Computed values

The titanium-oxygen pair (Ti_Si–Oᵢ) in 4H-SiC (P6₃mc, #186) (4H polytype, charge +1, spin 1/2, on the quasi-cubic site of Si, about Cs symmetry, nucleus: Si with 4 C at 1.84 to 1.88 Å, 1.84 Å from the atom with the most spin, mean of 2 alike) was studied in hybrid DFT (HSE06) (remark: the isotropic part lacks core polarization), where its isotropic ²⁹Si hyperfine parameter A_iso equals 23.6 MHz and its silicon-29 dipolar hyperfine coupling constant (A∥ − A_iso)/2 equals -0.67 MHz.
Within PBEsol on HSE06 geometries, the gold-antimony pair (Au_Si–Sb_Si) in diamond cubic Si (Fd3̄m, #227) (charge 0, spin 1, about C3v symmetry, nucleus: Si with 4 Si at 2.34 to 2.36 Å, 5.85 Å from the atom with the most spin, mean of 3 alike) (remark: the ground state is unsure; the isotropic part lacks core polarization) is found to have an isotropic ²⁹Si hyperfine parameter A_iso of -5.94 MHz and a silicon-29 dipolar hyperfine coupling constant (A∥ − A_iso)/2 of -1.41 MHz.